## aqueous Si-O scission with F⁻ as the etching species (Si(OH)₂F-OSiH₃ cluster for SiO₂), no further explicit waters, etchant at 1 mol/L, associative path
r2SCAN-D4/SMD//B3LYP-D4 results
remark: this method missed its lab check; with so few waters the barrier may be far off
Gibbs energy barrier at 25 °C (largest rise from the reactants or any minimum reached first): 64.2 kJ/mol
log10 of the Eyring rate per bond in s⁻¹ (25 °C, 1 mol/L of etchant): 1.5